When a film of body-centered cubic Nb (110) on monoclinic SrGa$_{4}$O$_{7}$ (001) is calculated with r2SCAN+rVV10 (remark: this method failed a lab check: work of separation), the ideal work of separation is 2.56 J/m^2.
We ran r2SCAN+rVV10 with HSE06 band edges on cubic Si (100) on cubic CsAu (100) and found that its valence band offset E$_{v}$(Si) − E$_{v}$(CsAu) is 0.417 eV and its conduction band offset E$_{c}$(Si) − E$_{c}$(CsAu) is 0.463 eV.
When a PbBi$_{2}$Te$_{4}$/MoS$_{2}$ van der Waals heterostructure is calculated with HSE06 with r2SCAN's spin-orbit shift, the computed E$_{g}$(MoS$_{2}$) is 2.07 eV.
When a film of tetragonal LiOH (001) on tetragonal WO$_{3}$ (001) is calculated with r2SCAN+rVV10, the ideal work of separation is 0.157 J/m^2, the shortest interfacial contact distance is 2.02 Å and the interfacial dipole shift is -1.64 eV.
We ran r2SCAN+rVV10 with HSE06 band edges on Fm-3m Ir(110) on R-3m B6P(01-12) (remark: this method failed a lab check: a barrier's change between two metals on one substrate) and found that its barrier height Φ$_{Bn}$ is 1.50 eV and its barrier height Φ$_{Bp}$ is 1.70 eV.
When a film of face-centered cubic Pt (111) on orthorhombic FeAl$_{6}$ (001) is calculated with r2SCAN+rVV10, the ideal work of separation is 4.89 J/m^2, the shortest interfacial contact distance is 2.42 Å and the contact potential difference V$_{CPD}$ is 1.20 eV.
When a film of hexagonal Sr (10-11) on hexagonal SrAgP (10-10), lattice match 2 is calculated with r2SCAN+rVV10 (remark: this method failed a lab check: work of separation), the ideal work of separation is 1.26 J/m^2.
We ran r2SCAN+rVV10 on a film of orthorhombic BaPd (010) on CaFe2O4-type SrY$_{2}$O$_{4}$ (100), lattice match 3 and found that its shortest interfacial contact distance is 2.36 Å and its interfacial dipole shift is 1.15 eV.
We ran r2SCAN+rVV10 on a film of cubic NdB$_{6}$ (111) on face-centered cubic Al (111), lattice match 3 and found that its ideal work of separation is 1.95 J/m^2, its shortest interfacial contact distance is 2.30 Å and its contact potential difference V$_{CPD}$ is 0.177 eV.
We ran r2SCAN+rVV10 with HSE06 band edges on α-Li$_{2}$O (111) on tetragonal KGa$_{3}$ (110) and found that its valence band offset E$_{v}$(Li$_{2}$O) − E$_{v}$(KGa$_{3}$) is -3.11 eV and its conduction band offset E$_{c}$(Li$_{2}$O) − E$_{c}$(KGa$_{3}$) is 3.04 eV.
We ran r2SCAN+rVV10 with HSE06 band edges on rhombohedral RbSmS$_{2}$ (10-14) on cubic InP (110) (remark: 4f levels left out) and found that its valence band offset E$_{v}$(RbSmS$_{2}$) − E$_{v}$(InP) is -0.833 eV and its conduction band offset E$_{c}$(RbSmS$_{2}$) − E$_{c}$(InP) is 0.875 eV.
When a film of 3C-Ag (111) on orthorhombic SnWO$_{4}$ (010) is calculated with r2SCAN+rVV10 (remark: this method failed a lab check: work of separation), the ideal work of separation is 0.573 J/m^2.